First-principles data

With TPSS, we obtain for InAlSc2O6 [Cm, monoclinic] (remark: doubtful: it includes the strain energy of another functional's geometry) a mixing enthalpy with respect to C2/m ScAlO3 and C2/m ScInO3 of 52.05 meV per atom.